We ran r2SCAN with HSE06 band edges on N on As's site in luzonite Ga3AlAs4 [P-43m] (an ordered alloy, with the pure elements as reservoirs) (remark: not checked against measurements) and found that its formation energy with Fermi level in mid gap is 1.03 eV and its most stable charge with Fermi level in mid gap is 0.00 e.
We ran r2SCAN on r2SCAN+rVV10 geometries on a W atom (in F5W; bonded to 5 F, and to S of the surface) of the adsorbed product of the step S-H* + WF6 → S-WF5* + HF on SH/H-terminated Ge(100)-(2×1) (one of each per dimer, all SH on the same side of the dimer row) (surface coverage 0.78 nm⁻²) (remark: the product may have lower forms; less sure, as electrons probably drifted into a level that the hole pulls down) and found that its Bader charge of W (with the core hole, counting its charge) is 2.77 e and its adsorbate's gain of Bader electrons with the core hole (which overstates the charge transfer) is 1.00.
When decomposition of adsorbed Cu(CH3C(CH2)CH3) to Cu* plus CH3C(CH2)CH3* on the θ-CuAl2(101) surface terminated by Al and Cu is calculated with rev-vdW-DF2 (remark: this method missed its lab check), the activation barrier from the adsorbed reactant is 0.56 eV.
We ran PBE0-D3(BJ)//ωB97X-D3(BJ) on the gas-phase dissociation RuH(iPr-amd)(CO)2 → RuH(iPr-amd)(CO) + CO (iPr-amd: N,N'-diisopropylacetamidinato) (remark: not checked against measurements) and found that its bond dissociation energy at 0 K is 2.41 eV.
We ran r²SCAN on interstitial nitrogen in zinc-blende silicon carbide (3C polytype, charge 0, C2v symmetry, local vibrational mode: the highest of 4, mainly a stretch of C-N) and found that its isotope shift of the harmonic wavenumber (¹⁵N in place of ¹⁴N at the defect's N) is -20.0 cm-1 and its isotope shift of the harmonic wavenumber (¹³C in place of ¹²C at a C 1.39 Å from the defect's N) is -26.9 cm-1.
We ran optB88-vdW on rev-vdW-DF2 geometries on an ordered monolayer of the alcohol C10H5F17O (R-OH → RO* + ½ H2, R = 1H,1H,2H,2H-perfluorodecyl) on clean Ni(111) (2.75 × 10¹⁴ molecules/cm², 1 per cell) (remark: this kind of calculation missed its lab check; such changes were mostly too negative; noisy by about 0.05 eV) and found that its change in work function on coating is -0.15 eV.
When hafnium on the lanthanum site adjacent to aluminum on the lanthanum site in hexagonal lanthana [P-3m1, no. 164] (net charge -1 e) is calculated with r²SCAN, the Bader charge of O (one atom 1.3 Å from the defect's centre) is -1.51 e, the Bader charge of O (one atom 1.4 Å from the defect's centre) is -1.53 e, the Bader charge of O (mean over 2 atoms 2.7 Å from the defect's centre) is -1.37 e, the Bader charge of O (mean over 2 atoms 2.9 Å from the defect's centre) is -1.53 e, the Bader charge of La (mean over 2 atoms 3.3 Å from the defect's centre) is 2.00 e and the Bader charge of La (mean over 2 atoms 3.4 Å from the defect's centre) is 2.09 e.
We ran optB86b-vdW on r2SCAN geometries on vacancy-assisted chromium migration in MoN (molybdenum mononitride) [Pnma, no. 62] (on the Mo site, paired with a V_Mo, axes b < c < a) and found that its magnetic moment of Cr (at the transition state) is 0.52 μB.
We ran HSE06 on r2SCAN+rVV10 geometries on the 8-formula-unit PbTiO3 perovskite supercell with 4 Zr substituted for Ti (single SQS cell, no applied stress, Cc space group) (remark: not checked against measurements) and found that its computed band gap is 3.75 eV.
We ran r2SCAN on r2SCAN+rVV10 geometries on a freestanding (011)-oriented Hf0.5Zr0.5O2 thin film 8 cation layers thick, cut from the ferroelectric orthorhombic Pca2_1 phase (polar c axis, layer-by-layer Hf/Zr ordering, coverage of 4 H2O on each face with 1 H⁺ relocated from the positive to the negative face, both per 37 Å²) (remark: not checked against measurements; the bare film is only metastable) and found that its energy change from the bare film (per cell, taking up H2O, negative if favorable) is -10.436 eV.
We ran r2SCAN molecular dynamics on one impact of a neutral 5 eV H atom on clean Ru(0001) (θ = 0° from the surface normal, impact parameter b = 0.77 Å (Ru, top layer) and 1.30 Å (Ru, depth 2.0 Å), T_slab = 0 K, depth = 0 at the topmost host atom, negative above) (remark: one trajectory, not a mean; leaves out the loss to the electrons, which may be larger) and found that its gain in potential energy (at 0.3 fs) is -0.47 eV, its gain in potential energy (at 2.1 fs) is -1.69 eV, its gain in potential energy (at 3.8 fs) is -2.57 eV, its gain in potential energy (at 6 fs) is 2.08 eV, its gain in potential energy (at 8.1 fs) is -2.20 eV and its gain in potential energy (at 9.8 fs) is -1.57 eV.
When the aq. reaction producing GeH2F2 + SiH4 from HF + GeH2F(SiH3) (un-ionized molecules at 1 M in pure water, without explicit solvation) is calculated with ωB97M-V/C-PCM//B3LYP-D4 (remark: checked against only a few measurements), the Gibbs energy of reaction at 25 °C is -54.0 kJ/mol.
We ran r2SCAN on HSE06 geometries on interstitial chromium adjacent to zinc on a lattice site in diamond cubic silicon (charge -1, spin 5/2, about C3v symmetry, nucleus: Si with 3 Si at 2.34 to 2.38 Å, 1 Zn at 2.45 Å and 1 Cr at 2.68 Å, 2.68 Å from the atom with the most spin, mean of 3 alike) and found that its net spin on the atom (in its Voronoi cell) is 0.059 electrons.
We ran r2SCAN-D4//ωB97X-D3(BJ) on the gas-phase ion-pair formation e⁻ + NbCl4(OtBu) → NbCl3(OtBu)⁺ + Cl⁻ + e⁻ (remark: not checked against measurements) and found that its thermochemical threshold energy at 0 K is 6.38 eV.
We ran r2SCAN+rVV10 on the reaction O-VOCl2* + H2O → O-VCl2(OH)2* (addition across a double bond; following O-H* + VOCl3 → O-VOCl2* + HCl; the grafted V is bonded to one O of the surface) on hydroxylated (101) surface of α-cristobalite SiO2, 4.9 OH nm⁻², all single silanols (1.63 nm² slab cell) and found that its V-O distance at the transition state (a bond that the reaction forms) is 1.97 Å, its H-O distance at the transition state (a bond that the reaction forms, shorter of two) is 1.03 Å, its H-O distance at the transition state (a bond that the reaction forms, longer of two) is 1.14 Å, its O-H distance at the transition state (a bond that the reaction breaks, shorter of two) is 1.27 Å, its O-H distance at the transition state (a bond that the reaction breaks, longer of two) is 1.54 Å and its lower bound on the transition state's imaginary frequency is 490 cm-1.
When the gas-phase reaction Hf(CH3O)(MeCp)2(CH3) + cyclo[NHSiH2NHSiH2] → Hf(NHSiH2NHSiH2(cyclo[C(CH3)CHCHCHCH]))(CH3O)(MeCp)(CH3) (second reactant: a molecular model of a silazane ring of two Si; surface modeled: silicon nitride) is calculated with transition-state theory with Eckart tunneling on ωB97M-V//ωB97X-D3(BJ) (remark: not checked against measurements; another of the model's groups binds in the highest saddle, which may lie too low; a structure keeps a stray imaginary mode; part of the path wasn't followed, so the barrier may be higher), the log10 of the rate constant in cm³ molecule⁻¹ s⁻¹ (100 °C, high-pressure limit) is -29.4, the log10 of the rate constant in cm³ molecule⁻¹ s⁻¹ (200 °C, high-pressure limit) is -26.7, the log10 of the rate constant in cm³ molecule⁻¹ s⁻¹ (300 °C, high-pressure limit) is -24.8 and the log10 of the rate constant in cm³ molecule⁻¹ s⁻¹ (400 °C, high-pressure limit) is -23.5.